Simulation summary

Calculations on a (0001)-oriented slab of Au2Ag intermetallic (≈14-Å-thick layer, film plane {111} in the underlying cubic frame, outermost Au exchanged for Li) with LDA yield a density of states within about 0.2 eV of the Fermi level of 0.358 states/eV per atom. Calculations on a (010)-oriented surface of NbRu3Al2 intermetallic (Cmmm) (6.4 Å thick) with PBE yield a work function of 4.7 eV.